| crystal | space group | system | functional | result | experimental value |
|---|---|---|---|---|---|
| Ca5S4Se | C2/m | - | r²SCAN | hole conductivity effective mass (directional harmonic mean) 0.561 m_0 | - |
| MnPtCu2 | P4/mmm, no. 123 | pressure: 7.5 GPa | vdW-DF | average volume per atom 13.6 Å3/atom | - |
| AgCuAl3 | Imm2, no. 44 | keeping the NiCuAl3 lattice | r²SCAN | mean nearest-neighbour distance 2.544 Å; ⟨dNN⟩ (Ag site, 14-fold coordination) 2.786 Å | - |
| Mn3Co3Ni2 | Immm | +3% biaxial strain in the (100) plane | GGA-PBEsol | magnetization M 1.64 μB per atom | - |
| strontium thioaluminate | I422, no. 97 | - | HSE | formation enthalpy -1.59 eV per atom | - |
| ordered Cd0.6Zn0.4Te | R3m, no. 160 | - | r²SCAN | average volume per atom 32.5 Å3/atom | - |
| antiperovskite Sc3PbB | - | - | GGA-PBEsol | density 5.902 g/cc; mean nearest-neighbour distance 2.507 Å; cell parameter a 4.630 Å; ⟨dNN⟩ (Sc site, 2-fold coordination) 2.315 Å | a = 4.622 Å (antiperovskite) |
| CsAsCl6 | F-43m | - | PET-OMat-S (machine-learned potential) | wavenumber of the lowest-lying optical phonon at the Brillouin zone centre (negative if imaginary) 33.27 1/cm | - |